bare bixbyite Y2O3(111), reaction Y* + Hacac(g) → Y(acac)* + H* (on O) at a top Y atom (originally bonded to 5 O), 1.94 nm² cell; ωB97M-V//r2SCAN+rVV10 (remark: not checked against measurements; a state may be metastable); reaction energy of ligand uptake: -3.45 eV
LaF₃(0001) surface, reaction La(CH3)* + F* + Al(CH3)3(g) → La(CH3)2* + AlF(CH3)2(g) at a top La atom (originally bonded to 9 F), simulation cell with a 1.33 nm² cross-section parallel to the surface; r2SCAN+rVV10 (remark: not checked against measurements); reaction energy of ligand uptake: 0.90 eV
bare amorphous Al2O3, reaction Al* + CH3COOH(g) → Al(CH3COO)* + H* (on O) at a top Al atom (originally bonded to 3 O), 1.11 nm² cell; r2SCAN+rVV10 (remark: not checked against measurements; one patch of a glass that a learned potential made); reaction energy of ligand uptake: -2.88 eV
HfF₄(100) surface, reaction Hf* + F* + HCOOH(g) → Hf(HCOO)* + HF(g) at a top Hf atom (originally bonded to 6 F), simulation cell with a 1.52 nm² cross-section parallel to the surface; rev-vdW-DF2//r2SCAN+rVV10 (remark: not checked against measurements); reaction energy of ligand uptake: -0.31 eV